Calculated properties

When the neutral oxygen vacancy (site 4 of 4) in GeHf3O8 in C2 (24 atoms per supercell) is calculated with DFT-PBE, the mean outward shift of the defect site's first shell of neighbours is -0.284 Å and the largest shift of a host atom is 0.370 Å.
When a (100)-oriented surface of CuNiAl in I4mm (film thickness 5.9 Å) is calculated with PET-OMat-S (machine-learned potential), the surface energy is 1.89 J/m2.
In the lab, SiC (phase not stated) shows a mean surface energy of 2.8 J/m² (ceramic). When a (11-20)-oriented surface of silicon carbide (SiC) in P6_3/mmc (film thickness 7.1 Å) is calculated with PET-OMat-S (machine-learned potential), the surface energy is 2.64 J/m2.
We ran DFT-PBEsol on the neutral molybdenum vacancy (site 2 of 2) in molybdenum mononitride (MoN) in P6_3/mmc (32 atoms per supercell) and found that its density of states within about 0.4 eV of the Fermi level is 0.393 states/eV per atom.
We ran DFT-r2SCAN on a (100)-oriented surface of LiBGeO4 in I-4 (film thickness 9.0 Å) and found that its surface energy is 1.70 J/m2.
We ran DFT-PBEsol on TiTaC2 in R-3m and found that its volume is 10.5 Å³/atom.
We ran DFT-PBE on the neutral zirconium vacancy (site 2 of 2) in Zr2GeSiO8 in Cmm2 (24 atoms per supercell) and found that its mean outward shift of the defect site's first shell of neighbours is 0.117 Å and its largest shift of a host atom is 0.161 Å.
We ran HSE06@PBE on the (001) surface of ZnWO4 in P2/c (7.5 Å film) and found that its calculated band gap is 4.56 eV.